Formula & Space group & Functional & Result \\
\hline
Sc₂Rh₄ZnIn & R-3m & r2SCAN & ε2^inter(0.5 eV) 62; ε2^inter(0.75 eV) 28; ε2^inter(1 eV) 35; ε2^inter(1.25 eV) 36; ε2^inter(1.5 eV) 28; ε2^inter(2 eV) 13 \\
NaIn2NpBr6 & R3 & r²SCAN+U & volume per atom 36 Å3/atom \\
Ba₂LaTi₃O₉ & Cmmm & HSE06 & magnitude of the largest Ti magnetic moment within atomic spheres 0.26 Bohr magnetons \\
Ba4B8TeO19 & Cc & r2SCAN & electron m* (∥ b) 6.1 m₀; conduction-band effective mass normal to the (001) plane 8.6 m₀; electron effective mass me* along the a direction 18 m₀ \\
ScMg₈ & I4/mmm & r2SCAN & EFG Vzz (Sc) 0.10 ×10²¹ V/m²; Sc-site field-gradient asymmetry parameter 0.00; Sc NQCC (absolute value) 0.507 MHz; max. NQR freq. (Sc) 0.109 MHz \\
Sr₂MgAu₃Al₄ & P-4m2 & r2SCAN & reflectance at 450 nm 49 %; reflectance at 550 nm 59 %; reflectance at 633 nm 64 %; reflectance at 650 nm 64 % \\
CaAgSn2 & I4/mmm & r2SCAN & shear elastic modulus 23.6 GPa; elastic modulus (E) 61.7 GPa; Poisson's ratio (μ) 0.31; density ρ 6.62 g cm⁻³; bulk modulus (K) 53.2 GPa; elastic anisotropy (universal index) 0.85 \\
Li3SmSb2 & P-3m1 & r2SCAN & dNN(Li–Sb) 2.74 Å; shortest Li–Li bond length 2.84 Å; dNN(Sm–Sb) 3.21 Å \\
MgAg₄Al₂ & R-3m & r2SCAN & mean net atomic charge of Mg from Bader analysis 1.60 e; mean net atomic charge of Ag from Bader analysis -0.92 e; mean net atomic charge of Al from Bader analysis 1.03 e \\
Zr₆TaRh₅ & Immm & r2SCAN & plasma energy 3.62 eV; RMS Fermi velocity 3.41 ×10⁵ m/s; ρ0λ product 14.0 ×10⁻¹⁶ Ω m²; ωp,min 3.19 eV; highest plasma frequency ωp in any direction 4.11 eV; resistivity × MFP along the best axis 11.5 ×10⁻¹⁶ Ω m² \\
MgHf₈ & I4/mmm & r2SCAN & number of electrons in occupied 5d states per Hf atom 3.1; EF-referenced center of mass of the occupied Hf 5d partial DOS -1.49 eV \\
Y₃BiS₂ & P-3m1 & r2SCAN & elastic modulus c11 135 GPa; elastic modulus c12 46.2 GPa; elastic modulus c13 61.0 GPa; elastic modulus c33 128 GPa; elastic modulus c44 65.7 GPa; elastic modulus c14 24.9 GPa \\